First-principles data

DFT (r2SCAN) run on PtCaSi in No. 198 finished: Ca 3d projected DOS at the Fermi level (states/eV per Ca atom) = 0.14, Pt 5d projected DOS at the Fermi level (states/eV per Pt atom) = 0.084, Si 3p projected DOS at the Fermi level (states/eV per Si atom) = 0.22
r2SCAN+rVV10 run on ZrNp₃Rb₃S₈ in No. 166 finished: effective mass of holes in the a–b plane = 0.75 m₀, hole effective mass along c = 22 m₀
DFT (r2SCAN) run on Mg3In4Ga in C2/m finished: In 5s projected DOS at the Fermi level (states/eV per In atom) = 0.11, In 5p projected DOS at the Fermi level (states/eV per In atom) = 0.41, Ga 4s projected DOS at the Fermi level (states/eV per Ga atom) = 0.11, Ga 4p projected DOS at the Fermi level (states/eV per Ga atom) = 0.36
DFT (r2SCAN) run on β-erbium disilicate finished: incompressibility K = 154 GPa
r2SCAN+rVV10 shifted to the HSE06 gap run on ZrTlKTe₃ in No. 11 finished: refractive index in the long-wavelength limit = 3.32, electronic contribution to the dielectric constant = 11.0, RI at 589 nm = 3.14, double refraction at long wavelengths = 0.596, 589 nm birefringence = 0.738, direct absorption onset at α = 1 μm⁻¹ = 0.91 eV
DFT (r2SCAN) run on In₄Cu₃Ca₈N₅ in No. 71 finished: width of the photon-energy range with hyperbolic dispersion = 0.58 eV, ⟨ε2^inter⟩ (800–2500 nm) = 6.4
DFT (r2SCAN) run on ScAgSn in F-43m finished: electron occupation of the 5p subshell per tin atom = 3.4, tin 5p band centre (filled states only, Fermi level at zero) = -2.54 eV
r2SCAN+rVV10 run on CuErBaSe₃ in No. 63 finished: Cu–Se nearest-neighbor distance = 2.44 Å, Er–Se nearest-neighbor distance = 2.79 Å, Ba–Se nearest-neighbor distance = 3.23 Å